Within r2SCAN meta-GGA, TiMg (Cmme) is found to have an ε2^inter(0.5 eV) of 31, an ε2^inter(0.75 eV) of 44, an ε2^inter(1 eV) of 49, an ε2^inter(1.25 eV) of 40, an ε2^inter(1.5 eV) of 38 and an ε2^inter(2 eV) of 33. Cs3Pb4F12 (Im-3m) was studied in r2SCAN meta-GGA, where its ε2^inter(3 eV) equals 0.10 and its ε2^inter(5 eV) equals 0.82. Zn2Pt3Sc2 (C2/m) was studied in r2SCAN meta-GGA, where its ε2^inter(3 eV) equals 9.2 and its ε2^inter(5 eV) equals 13. Within r2SCAN meta-GGA, AmLiSe2 (R-3m) is found to have an ε2^inter(3 eV) of 1.9 and an ε2^inter(5 eV) of 6.4. Within r2SCAN meta-GGA, Rh9Y3B2As (P-3m1) is found to have an ε2^inter(3 eV) of 14 and an ε2^inter(5 eV) of 8.2. Within r2SCAN meta-GGA, Y2ZrInO (P4/mmm) is found to have an ε2^inter(0.5 eV) of 30, an ε2^inter(0.75 eV) of 35, an ε2^inter(1 eV) of 26, an ε2^inter(1.25 eV) of 23, an ε2^inter(1.5 eV) of 24 and an ε2^inter(2 eV) of 22. Rh12CaB6 (R-3m) was studied in r2SCAN meta-GGA, where its ε2^inter(3 eV) equals 14 and its ε2^inter(5 eV) equals 8.1. Within r2SCAN meta-GGA, CoCr2B2 (Immm) is found to have an ε2^inter(3 eV) of 18 and an ε2^inter(5 eV) of 9.0. Pt3Ca4 (R-3m) was studied in r2SCAN meta-GGA, where its ε2^inter(3 eV) equals 7.5 and its ε2^inter(5 eV) equals 4.3. IrNb2Zr (F-43m) was studied in r2SCAN meta-GGA, where its ε2^inter(0.5 eV) equals 78, its ε2^inter(0.75 eV) equals 71, its ε2^inter(1 eV) equals 64, its ε2^inter(1.25 eV) equals 71, its ε2^inter(1.5 eV) equals 42 and its ε2^inter(2 eV) equals 32. Within r2SCAN meta-GGA, PdNi3Zr4 (Pmm2) is found to have an ε2^inter(3 eV) of 17 and an ε2^inter(5 eV) of 9.8. CoYBN (P4/nmm) was studied in r2SCAN meta-GGA, where its ε2^inter(3 eV) equals 9.8 and its ε2^inter(5 eV) equals 5.2. BaCa2Ge4 (Immm) was studied in r2SCAN meta-GGA, where its ε2^inter(3 eV) equals 12 and its ε2^inter(5 eV) equals 7.3. Within r2SCAN meta-GGA, AlPt9Nb2 (P4/mmm) is found to have an ε2^inter(3 eV) of 30 and an ε2^inter(5 eV) of 8.3. AlZnNb (Imma) was studied in r2SCAN meta-GGA, where its ε2^inter(0.5 eV) equals 61, its ε2^inter(0.75 eV) equals 39, its ε2^inter(1 eV) equals 28, its ε2^inter(1.25 eV) equals 30, its ε2^inter(1.5 eV) equals 28 and its ε2^inter(2 eV) equals 22. Ti5SiSb3 (P6_3/mcm) was studied in r2SCAN meta-GGA, where its ε2^inter(0.5 eV) equals 71, its ε2^inter(0.75 eV) equals 54, its ε2^inter(1 eV) equals 48, its ε2^inter(1.25 eV) equals 33, its ε2^inter(1.5 eV) equals 23 and its ε2^inter(2 eV) equals 16.